* vapor-phase conversion of HfF₄ to Hf(CH₃CH(CH₃)O)F₃ by protonolysis with CH₃CH(CH₃)OH (byproduct HF): r2SCAN-D4//ωB97X-D3(BJ) (remark: the same calculation in ωB97M-V missed its lab check on activation energies; the saddle lies below the separated products) activation enthalpy at 298 K (from separated reactants, singlet path) -18.2 kJ/mol
* gas-phase oxygen transfer Mo(EtCp)2 + N2O → MoO(EtCp)2 + N2: r2SCAN-D4//ωB97X-D3(BJ) (remark: the same calculation in ωB97M-V missed its lab check on activation energies; a far lower saddle may exist) activation enthalpy at 298 K (from separated reactants, triplet path) -23.8 kJ/mol
* gas-phase ligand-exchange reaction Sn(N(CH₃)₂)4 + Al(CH₃)₃ → Sn(N(CH₃)₂)3(CH₃) + Al(N(CH₃)₂)(CH₃)₂: PW6B95-D3(BJ)//ωB97X-D3(BJ) (remark: not checked against measurements) activation enthalpy at 298 K (from separated reactants, singlet path) -65.4 kJ/mol
* WO₂Cl₂ + GeH₄ → WH(O)₂Cl + GeH₃Cl (gas-phase ligand exchange): ωB97M-V//ωB97X-D3(BJ) (remark: not checked against measurements) activation enthalpy at 298 K (from separated reactants, singlet path) 117.3 kJ/mol
* gas-phase ligand exchange Ti(CH3)2Cp2 + AlCl3 → Ti(CH3)Cp2Cl + Al(CH3)Cl2: PW6B95-D3(BJ)//ωB97X-D3(BJ) (remark: not checked against measurements; the saddle lies below the separated products) activation enthalpy at 298 K (from separated reactants, singlet path) -76.1 kJ/mol
* TiI₄ + GeH₄ → TiHI₃ + GeH₃I (gas-phase ligand exchange): PBE0-D3(BJ)//ωB97X-D3(BJ) (remark: not checked against measurements) activation enthalpy at 298 K (from separated reactants, singlet path) 111.6 kJ/mol
* gas-phase reaction Co(acac)2 + CH₃ → Co(CH₃C(O)CHC(CH₂)O)(acac) + CH₄, acac: acetylacetonate: PW6B95-D3(BJ)//ωB97X-D3(BJ) (remark: the same calculation in ωB97M-V missed its lab check on activation energies) activation enthalpy at 298 K (from separated reactants, quintet path) 28.3 kJ/mol
* the gas-phase protolysis Si(CH3)(N(CH3)2)(OCH3)2 + CH3OH → Si(N(CH3)2)(OCH3)3 + CH4: PW6B95-D3(BJ)//ωB97X-D3(BJ) (remark: the same calculation in ωB97M-V missed its lab check on activation energies) activation enthalpy at 298 K (from separated reactants, singlet path) 157.2 kJ/mol